Calculated properties

B12 Ba1 Y1 in P4/mmm, neutral B monovacancy (V$_{\mathrm{B}}$) (site 1 of 3), 28-atom cell, from the pure elements | r²SCAN | defect formation energy: 4.4 eV
Al2 Co1 Ir2 Mn1 Ti2 in P-4m2, neutral Ti monovacancy (V$_{\mathrm{Ti}}$), 32-atom cell, from the pure elements | r²SCAN (remark: doubtful) | defect formation energy: 2.7 eV
Mg2 P1 Ru2 in C2/m, neutral H interstitial defect (H$_{\mathrm{i}}$), 30-atom cell, from the pure elements | r²SCAN | defect formation energy: 0.3 eV
Mg11 Ni1 Sr1 in C2/m, neutral Mg monovacancy (V$_{\mathrm{Mg}}$) (next to 12 Mg, 1 Ni and 1 Sr), 52-atom cell, from the pure elements | HSE06 (remark: doubtful: it includes the strain energy of another functional's geometry) | defect formation energy: 0.9 eV
Al1 Ti2 in P-62m, neutral Ti-on-Al antisite defect (Ti$_{\mathrm{Al}}$), 36-atom cell, Al-rich | r²SCAN | defect formation energy: 1.0 eV
C4 Nb2 Si1 Ta1 in P3m1, neutral Ta monovacancy (V$_{\mathrm{Ta}}$), 32-atom cell, from the pure elements | PBEsol | defect formation energy: 4.2 eV
As4 Hf1 Pd4 Zr2 in P1, neutral Pd-on-Zr antisite defect (Pd$_{\mathrm{Zr}}$) (5-fold site), 33-atom cell, from the pure elements | PET-OMat-S (machine-learned potential) | defect formation energy: 2.2 eV
Cr1 N6 W5 in P3m1, neutral W-on-Cr antisite defect (W$_{\mathrm{Cr}}$), 48-atom cell, from the pure elements | r²SCAN | defect formation energy: 1.9 eV